Calculated properties

## Pt3Ni4Al7 (space group P4/mmm), Ga substituting for Al (site 4 of 4), 14.3% Ga
AM05 results
near-Fermi-level density of states (DOS, window half-width ≈ 0.4 eV): 0.418 states/eV per atom

## Fe3CoPtNi3 (space group Pmm2)
PBEsol results
net magnetization: 1.49 μB/atom

## Ti3Se4 (space group C2/m), (010)-oriented surface, 3.5 Å film
HSE06 results
remark: doubtful
conduction band minimum below the vacuum level: 4.51 eV

## titanium diselenide (TiSe2), slab model of the (001) surface, about 8 Å thick
r2SCAN results
WF: 5.55 eV

## Mo5Al3 (space group I4/mcm), (001) surface, 8.8 Å film
r2SCAN results
mean NN distance: 2.553 Å
slab thickness between the outermost nuclei: 7.298 Å
minimum interatomic distance: 2.470 Å

## CoAu2Zn5 (space group I4/mmm), (100)-oriented surface, 7.9 Å film
r2SCAN+rVV10 results
WF: 4.46 eV

## Ag12InSn3 (space group P4/mmm), neutral vacant Ag site (Va_Ag) (site 2 of 5), 32-atom cell
PBEsol results
near-Fermi-level density of states (DOS, window half-width ≈ 0.4 eV): 0.337 states/eV per atom

## LaSc5Rh4 (space group P4/mmm), neutral Sc antisite on the Rh site (Sc_Rh) (site 2 of 2), 40-atom cell, from the pure elements
r2SCAN+SOC results
remark: doubtful: it includes the strain energy of another functional's geometry
E_f: 3.16 eV

## Pb4SnSe4Te (space group Cm), (010) surface, 6.5 Å film
HSE06 results
E_vac − E_VBM: 4.75 eV

## ordered MoSe0.5Te1.5 (space group P2/m), two-dimensional (2D) nanosheet, 4 layers
WC results
E_vac − E_VBM: 4.83 eV

## MgRh2Zn2 (space group P4/mbm), (100) surface, 3.4 Å film
PBEsol+DMFT results
largest paramagnetic-state d-shell local moment at long times: 0.063 μB
largest instantaneous d-shell moment m_inst: 0.964 μB
QP mass enhancement: 1.150

## IrO2 (space group P42/mnm)
r2SCAN results
near-Fermi-level density of states (DOS, window half-width ≈ 0.2 eV): 0.469 states/eV per atom

## Au2ZnAl2 (space group Pmmn), (010)-oriented surface, 10.8 Å film
r2SCAN results
surface energy: 1.05 J/m^2

## ScRh3B4 (space group P63/m), Sc-site Y (Y_Sc), 1 in 4
PBEsol results
substitution energy E_sub: 0.74 eV

## Pd3AuSb8 (space group R-3), Sb-site In (In_Sb) (next to 1 Au, 2 Pd and 1 Sb), 1 in 16
PET-MAD-S 1.6 (machine-learned potential) results
substitution energy E_sub: -0.02 eV

## rock-salt YP (space group Fm-3m)
LAK results
near-Fermi-level density of states (DOS, window half-width ≈ 0.4 eV): 0.053 states/eV per atom